In2O3 (space group Pnma) was studied in GGA-PBE (remark: doubtful: the gap is so narrow that the bands may be crossed or inverted), where its calculated band gap equals 0.1 eV. In the lab, In2O3 (Ia-3) shows an optical gap of 3.75 eV (direct, undoped).